Task: estimate the r²SCAN result for CoRuCu$_{10}$ (Cm, #8) (Imm2 order) (remark: doubtful).
Answer: ΔE vs. Cm order -4.401 meV atom⁻¹

Q: What does DFT-LDA give for Cu2HgSnSSe3 (Amm2) (remark: doubtful: it includes the strain energy of another functional's geometry)?
A: The ΔE vs. Cm order is 44.37 meV atom⁻¹.

Q: What does r²SCAN give for ZrTi$_2$Pt$_2$NiGe$_3$ (P1, #1) (P1 order with 50% unlike pairs)?
A: The ΔE vs. Cm order is -2.454 meV atom⁻¹.

Q: What does r²SCAN give for Cu₂ZnGeS₃Te (#8) (ordered, space group P1, 50% unlike pairs)?
A: The ΔE vs. Cm order is 0.130 meV atom⁻¹.